Calculated properties

Compound	System	Theory	Remark	Result
bare Rh(111) surface	C atom (in C2H5; bonded to 2 H and C, and to 2 Rh of the surface) of reacted ZnEt2 (split into C2H5Zn (on Rh) and C2H5 (on Rh)), at a coverage of 1.01/nm²	RPBE ΔSCF on r2SCAN+rVV10 geometries	not checked against measurements; other products may be lower	core-level C 1s binding-energy shift (relative to C bonded to 2 H, C and Zn in gaseous ZnEt2, after adding the adsorbate-free surface's work function) -0.54 eV
SiO2 (amorphous, 4.1 surface OH per nm²)	C atom (in a molecule with no bond to the surface; bonded to 2 H, C and Ru) of intact adsorbed RuCpEt(CO)2, at a coverage of 0.69/nm²	HSE06 ΔSCF on r2SCAN+rVV10 geometries	not checked against measurements; one small patch, and a learned potential made the glass; the surface is metastable, as it has a lower form	core-level C 1s binding-energy shift (relative to C bonded to 2 H, C and Ru in gaseous RuCpEt(CO)2) -0.60 eV
pristine RuAl (110) facet	C atom (bonded to H and 2 C, and to 2 Ru of the surface; one of 2 alike) of intact adsorbed MgCp2, at a coverage of 1.00/nm²	RPBE ΔSCF on r2SCAN+rVV10 geometries	not checked against measurements; partly dissociated, with a bond stretched by over 18%; at best metastable, as a reacted form is lower	core-level C 1s binding-energy shift (relative to C bonded to H, 2 C and Mg in gaseous MgCp2, after adding the adsorbate-free surface's work function) -0.67 eV
clean C54-TiSi2(001)	C atom (bonded to H and 2 C, and to Ti of the surface) of intact adsorbed MgCp2, at a coverage of 0.64/nm²	PBEsol ΔSCF on r2SCAN+rVV10 geometries	not checked against measurements; the thin slab distorts; the surface is metastable, as it has a lower form; partly dissociated, with a bond stretched by over 18%	core-level C 1s binding-energy shift (relative to C bonded to H, 2 C and Mg in gaseous MgCp2, after adding the adsorbate-free surface's work function) -2.06 eV
bare Ru(0001) surface	C atom (in CH3; bonded to 3 H, and to 3 Ru of the surface) of reacted SiMe3(NHSiMe3) (split into C5H16NSi2 (on Ru) and CH3 (on Ru)), at a coverage of 0.99/nm²	PBEsol ΔSCF on r2SCAN+rVV10 geometries	not checked against measurements; other products may be lower	core-level C 1s binding-energy shift (relative to C bonded to 3 H and Si in gaseous SiMe3(NHSiMe3), after adding the adsorbate-free surface's work function) 0.13 eV
bare TiN(100)	C atom (bonded to 3 H and C) of intact adsorbed SiMe3(OEt), coverage 0.86 per nm²	PBEsol ΔSCF on r2SCAN+rVV10 geometries	not checked against measurements; the hole is probably overscreened in this small cell	core-level C 1s binding-energy shift (relative to C bonded to 3 H and C in gaseous SiMe3(OEt), after adding the adsorbate-free surface's work function) -1.37 eV
β-Si3N4(0001) with 6.0 NH2 and 6.0 NH per nm²	C atom (in C9H17HfN2; bonded to 3 H and N; one of 4 alike) of the adsorbed product of the step N-H* + HfCp(NMe2)3 → N-Hf(C5H5)(NMe2)2* + HNMe2, coverage 0.67 per nm²	r2SCAN ΔSCF on r2SCAN+rVV10 geometries	not checked against measurements; the product may have lower forms	core-level C 1s binding-energy shift (relative to C bonded to 3 H and N in gaseous HfCp(NMe2)3) -0.97 eV; initial-state part of the C 1s shift (relative to C bonded to 3 H and N in gaseous HfCp(NMe2)3) -0.21 eV; final-state (screening) part of the C 1s shift (relative to C bonded to 3 H and N in gaseous HfCp(NMe2)3) -0.76 eV
(-111)-oriented monoclinic HfO2 after surface hydroxylation (2.3 × 10¹⁴ terminal and 2.3 × 10¹⁴ bridging OH groups/cm²)	C atom (bonded to H, N and C, and to Hf of the surface) of intact adsorbed pyrrole, at a coverage of 0.76/nm²	PBEsol ΔSCF on r2SCAN+rVV10 geometries	not checked against measurements	core-level C 1s binding-energy shift (relative to C bonded to H, N and C in gaseous pyrrole) -0.64 eV
bare Mo(110)	C atom (bonded to 2 N, and to 3 Mo of the surface) of intact adsorbed 1,3-dimethylimidazol-2-ylidene, coverage 0.89 per nm²	RPBE ΔSCF on r2SCAN+rVV10 geometries	not checked against measurements	core-level C 1s binding-energy shift (relative to C bonded to 2 N in gaseous IMe, after adding the adsorbate-free surface's work function) -0.66 eV
clean NiSi(010) slab (Miller indices referred to the Pnma cell with b shortest)	C atom (bonded to O and Mo; one of 4 alike) of intact adsorbed Mo(CO)6, at a coverage of 0.89/nm²	r2SCAN ΔSCF on r2SCAN+rVV10 geometries	not checked against measurements; the thin slab distorts; the surface is metastable, as it has a lower form; at best metastable, as a reacted form is lower; a bond of the surface opens	core-level C 1s binding-energy shift (relative to C bonded to O and Mo in gaseous hexacarbonylmolybdenum, after adding the adsorbate-free surface's work function) -2.54 eV; initial-state part of the C 1s shift (relative to C bonded to O and Mo in gaseous hexacarbonylmolybdenum, after adding the adsorbate-free surface's work function) -0.10 eV; final-state (screening) part of the C 1s shift (relative to C bonded to O and Mo in gaseous hexacarbonylmolybdenum, after adding the adsorbate-free surface's work function) -2.44 eV
bare Ir(111) surface	C atom (bonded to H and 2 C, and to 2 Ir of the surface) of intact adsorbed (1,3-cyclohexadiene)(methylcyclopentadienyl)iridium, at a coverage of 0.98/nm²	PBEsol ΔSCF on r2SCAN+rVV10 geometries	not checked against measurements; partly dissociated, with a bond stretched by over 18%	core-level C 1s binding-energy shift (relative to C bonded to H, 2 C and Ir in gaseous Ir(MeCp)(chd), 1.42, 1.43 and 2.27 Å from its heavy neighbours, after adding the adsorbate-free surface's work function) 0.40 eV
clean Si(100)-p(2×2) with buckled dimers	C atom (in C6H7; bonded to 3 H and C) of reacted Pt(MeCp)Me3 (split into C8H13Pt (on Si) and CH3 (on Si)), at a coverage of 0.85/nm²	PBEsol ΔSCF on r2SCAN+rVV10 geometries	not checked against measurements; other products may be lower	core-level C 1s binding-energy shift (relative to C bonded to 3 H and C in gaseous Pt(MeCp)Me3) -0.82 eV
InGaZnO4 (amorphous, 6.9 surface OH per nm²)	C atom (in CO; bonded to O, and to O and In of the surface) of reacted CO (turned into CHO2 (with OH from the slab, on In and Zn)), at a coverage of 0.86/nm²	PBEsol ΔSCF on r2SCAN+rVV10 geometries	not checked against measurements; one small patch, and a learned potential made the glass; the surface is metastable, as it has a lower form; other products may be lower; less sure, as electrons probably drifted into a level that the hole pulls down	core-level C 1s binding-energy shift (relative to C bonded to O in gaseous CO) -3.60 eV
SiO2 on the polar faces of 4H-SiC (model 4)	C atom (bonded to 1 H at 1.09 Å and 3 Si at 1.86 to 1.88 Å; 0.8 Å into the 4H-SiC from the interface at the C face (000-1) of 4H-SiC) in a stack	HSE06 ΔSCF	atoms' shifts narrowly missed their lab check; one small model of the interface	core-level C 1s binding-energy shift (relative to the mean line inside the 4H-SiC) 0.25 eV
clean Si-Co-Si trilayer-terminated CoSi2(111)	C atom (bonded to 3 H and C; one of 4 alike) of intact adsorbed Hf(NEtMe)4, at a coverage of 0.91/nm²	PBEsol ΔSCF on r2SCAN+rVV10 geometries	not checked against measurements; the hole is probably overscreened in this small cell	core-level C 1s binding-energy shift (relative to C bonded to 3 H and C in gaseous Hf(NEtMe)4, after adding the adsorbate-free surface's work function) 0.50 eV
pristine NiAl (110) facet	C atom (in C4H10Ga; bonded to 3 H and C; one of 2 alike) of reacted GaEt3 (split into C4H10Ga (on Al and Ni) and C2H5 (on Al and Ni)), at a coverage of 1.08/nm²	RPBE ΔSCF on r2SCAN+rVV10 geometries	not checked against measurements; other products may be lower	core-level C 1s binding-energy shift (relative to C bonded to 3 H and C in gaseous GaEt3, after adding the adsorbate-free surface's work function) -1.06 eV